Simulation summary

| compound | space group | functional | density [g/cm³] | mean distance to the nearest neighbour [Å] | lattice constant a [Å] | lattice constant b [Å] | lattice constant c [Å] | mean distance from the Hf site to its 12 nearest neighbours [Å] |
|---|---|---|---|---|---|---|---|---|
| Pd5Hf | Cmmm | r²SCAN | 12.64 | 2.773 | 3.998 | 11.70 | 3.991 | 2.793 |